Computed values

[PET-MAD-S 1.6 (machine-learned potential)] tetragonal Cu2CdGeTe4 (space group I-42m, #121), substitutional Au impurity at the Cu site (AuCu), site fraction 1/8: substitution energy E_sub = 0.36 eV
[DFT-HSE06] Y5Si3 (space group Fmmm), Ga substituting for Si (10-fold site), 1 in 12: substitution energy E_sub = 0.09 eV
[optB88-vdW] monoclinic LaIn2BiSe4 (space group P2/m, #10), substitutional As impurity at the Se site (AsSe) (next to 2 Bi, 3 In and 1 La), site fraction 1/16 (remark: doubtful: it includes the strain energy of another functional's geometry): substitution energy E_sub = 1.38 eV
[PET-OMat-S (machine-learned potential)] orthorhombic BaMgF4 (space group Cmcm, #63), substitutional Au impurity at the Mg site (AuMg), site fraction 1/4: substitution energy E_sub = 8.59 eV
[MS-B86bl] trigonal Co2AlSi2 (space group P-3m1, #164), substitutional Zn impurity at the Co site (ZnCo), site fraction 1/12 (remark: doubtful: it includes the strain energy of another functional's geometry): substitution energy E_sub = 2.00 eV
[DFT-r2SCAN] monoclinic Rb2OsF2Br4 (space group C2/m, #12), substitutional O impurity at the F site (OF), site fraction 1/8: substitution energy E_sub = 1.59 eV
[DFT-HSE06] trigonal Pd7Cu4Ga (space group P-3m1, #164), substitutional Rh impurity at the Pd site (RhPd) (next to 6 Cu and 8 Pd), site fraction 1/21 (remark: doubtful: it includes the strain energy of another functional's geometry): substitution energy E_sub = 1.07 eV
[MACE-MPA-0 (machine-learned potential)] orthorhombic Ru2Si (space group Pnma, #62), substitutional Mn impurity at the Si site (MnSi), site fraction 1/8: substitution energy E_sub = 1.31 eV
[DFT-HSE06] LaNi6Si4 (space group P-6m2), Ga substituting for Si (9-fold site), 1 in 12: substitution energy E_sub = 0.65 eV
[DFT-HSE06] monoclinic Ga3AlSeTe5 (space group Cm, #8), substitutional N impurity at the Se site (NSe), site fraction 1/5 (remark: doubtful: it includes the strain energy of another functional's geometry): substitution energy E_sub = 3.21 eV
[SevenNet-0 (machine-learned potential)] RhCo8S8 (space group I4/mmm), Fe substituting for Co, 1 in 16: substitution energy E_sub = 0.15 eV
[DFT-r2SCAN] tetragonal V3Ag2 (space group I4/mmm, #139), substitutional Fe impurity at the vanadium site (Fe_V) (8-fold site), site fraction 1/15: substitution energy E_sub = 0.84 eV
[DFT-r2SCAN] Ba2Pd4Sn3Bi (space group P-4m2), Mg substituting for Sn (4-fold site), 1 in 9: substitution energy E_sub = 0.12 eV
[MACE-MPA-0+D3(BJ) (machine-learned potential)] W2MoS4Se2 (space group P-6m2), Bi substituting for Mo, 1 in 4: substitution energy E_sub = 5.20 eV
[DFT-PBEsol] orthorhombic LaAuS2 (space group Pnnm, #58), substitutional Cl impurity at the S site (ClS), site fraction 1/16: substitution energy E_sub = 0.54 eV
[r2SCAN+SOC] orthorhombic Cd4Se3Te (space group Amm2, #38), substitutional S impurity at the Te site (STe), site fraction 1/4 (remark: doubtful: it includes the strain energy of another functional's geometry): substitution energy E_sub = -0.65 eV
[r2SCAN+SOC] rhombohedral Cu3TeS3F (space group R3m, #160), substitutional Se impurity at the Te site (SeTe), site fraction 1/4: substitution energy E_sub = 0.27 eV
[DFT-HSE06] triclinic Cd2Hg2Se3Te (space group P1, #1), substitutional Ag impurity at the Hg site (AgHg) (next to 2 Se and 2 Te), site fraction 1/8: substitution energy E_sub = 0.92 eV
[MACE-MPA-0 (machine-learned potential)] B20 RuGe, substitutional Mn impurity at the Ru site (MnRu), site fraction 1/16: substitution energy E_sub = 0.03 eV
[DFT-HSE06] beta′-MoO3, substitutional Re impurity at the Mo site (ReMo) (site 2 of 2), site fraction 1/8 (remark: doubtful: the cell isn't fully relaxed): substitution energy E_sub = 1.67 eV
[DFT-r2SCAN] rhombohedral Cu2CoTi3S8 (space group R-3m, #166), substitutional As impurity at the S site (AsS) (next to 1 Cu and 3 Ti), site fraction 1/16: substitution energy E_sub = 1.92 eV
[DFT-r2SCAN] monoclinic Rh8Pt3 (space group C2/m, #12), substitutional Au impurity at the Rh site (AuRh) (site 1 of 4), site fraction 1/24: substitution energy E_sub = 0.64 eV
[DFT-HSE06] rhombohedral GaAl2BAs4 (space group R3m, #160), substitutional Sn impurity at the Ga site (SnGa), site fraction 1/4 (remark: doubtful: it includes the strain energy of another functional's geometry): substitution energy E_sub = 2.11 eV
[PET-OMat-S (machine-learned potential)] orthorhombic Ti3NbGe8 (space group C222, #21), substitutional Zr impurity at the Ti site (ZrTi) (site 2 of 2), site fraction 1/6: substitution energy E_sub = -0.31 eV
[SOGGA] tetragonal SrTiO3 (space group I4/mcm), Se substituting for Ti, 1 in 8: substitution energy E_sub = 8.15 eV
[TM] trigonal Mg2Zn6S7Se (space group P3m1, #156), substitutional Te impurity at the S site (TeS) (site 4 of 7), site fraction 1/21 (remark: doubtful: it includes the strain energy of another functional's geometry): substitution energy E_sub = 1.08 eV
[PET-MAD-S 1.6 (machine-learned potential)] monoclinic KAs2 (space group C2/m, #12), substitutional Sr impurity at the K site (SrK), site fraction 1/12: substitution energy E_sub = -0.54 eV
[r2SCAN+SOC] tetragonal Mg2Pt9Ag (space group P4/mmm, #123), substitutional Zn impurity at the Mg site (ZnMg), site fraction 1/4: substitution energy E_sub = 1.04 eV
[DFT-PBEsol] TiIrP (space group P31m), C substituting for P (9-fold site), 1 in 9: substitution energy E_sub = 3.10 eV
[vdW-DF2] M-type GdTaO4 (space group C2/c), P substituting for O (3-fold site), 1 in 16 (remark: doubtful: it includes the strain energy of another functional's geometry): substitution energy E_sub = 7.69 eV
[PET-OMat-S (machine-learned potential)] 2H-SnS2 (space group P-3m1), Co substituting for Sn, 1 in 9 (remark: doubtful: it includes the strain energy of another functional's geometry): substitution energy E_sub = 0.76 eV
[SCAN+rVV10] orthorhombic SnGeSi10 (space group Pmm2, #25), substitutional Al impurity at the Si site (AlSi) (site 7 of 10), site fraction 1/20 (remark: doubtful: it includes the strain energy of another functional's geometry): substitution energy E_sub = 0.76 eV